First-principles data

tetragonal intermetallic Ti4MnMoNi2 (No. 123) / PBEsol / elastic constant C33: 297.0 GPa / elastic constant C44: 38.98 GPa / Poisson's ratio (Hill average): 0.360 / longitudinal speed of sound in a polycrystal: 6.030 km/s / transverse speed of sound in a polycrystal: 2.818 km/s / elastic Debye temperature: 396.1 K